Computed values

* CoNi2Sn4 [R-3m], Al substituting for Ni, 12.5% Al: revTPSS DOS within ~0.4 eV of EF 0.528 states/eV per atom
* tetragonal KNbO3, Ca dopant on a K site (CaK), Ca doping level: 25%: DFT-HSE06 (remark: doubtful) net magnetic moment of the simulation cell (spin only) 0.000 μB, maximum local spin moment 0.000 μB